Within DFT-PBE, RuHfCaSrO6 (space group No. 82) is found to have a density of electronic states g(E) within roughly 0.2 eV on either side of the Fermi level of 0.277 states/eV per atom, a DOS spin polarization near E_F of -98.65 % and a highest spin magnetic moment among all atomic sites of 1.328 Bohr magnetons. Within PET-OMAD-S (machine-learned potential), Ag2O (space group Fm-3m) is found to have a C11 of 134.9 GPa, a C12 of 91.39 GPa and a C44 of -6.85 GPa. Ga2In2SbP3 (space group No. 35) (+5.4% shear strain between [100] and [010]) was studied in MACE-MPA-0+D3(BJ) (machine-learned potential), where its strain energy equals 4.409 meV atom⁻¹ and its shear stress equals 1.039 GPa. Within DFT-PBEsol, CuRu (space group No. 12) is found to have a volume of 12.6 Å³/atom. Within DFT-PBEsol, a freestanding sheet of SnZrSe4 (on the lattice of TiSnSe4) is found to have a work function Φ of 5.66 eV. AuPt (space group No. 166) (-1.6% biaxial strain in the (0001) plane) was studied in DFT-PBEsol, where its density of electronic states g(E) within roughly 0.2 eV on either side of the Fermi level equals 0.524 states/eV per atom, its ⟨v_F⟩ equals 6.938 10⁵ m/s, its strain energy equals 8.194 meV atom⁻¹ and its average in-plane normal stress (+ tensile, − compressive) equals -5.207 GPa. Within DFT-PBEsol, 10H-ZnS (started as P63mc) is found to have a formation energy from the elements of -0.81 eV atom⁻¹. Measurements on ZnS (phase not stated) find a formation enthalpy of -206 kJ/mol (298 K). Within DFT-PBEsol, AlYBN3 (space group No. 156) is found to have a volume of 11.1 Å³/atom.